First-principles data

compound, space group, system, theory, remark, total gold spin population [electrons], total antimony spin population [electrons], total silicon spin population [electrons]
diamond cubic Si, Fd-3m, "Au on Si's site next to Sb on Si's site, charge 0, spin 1, about C3v symmetry", DD-PBE0 on HSE06 geometries, the ground state is unsure, 0.34, 0.01, 1.64